[DFT-PBE] BeCo (110) in Pm-3m, 11.0-Å-thick slab: electronic DOS in a window of about ±0.2 eV centered on the Fermi energy = 1.033 states/eV per atom, spin polarization P close to the Fermi level = -53.49 %, highest spin moment of any atom = 0.989 Bohr magnetons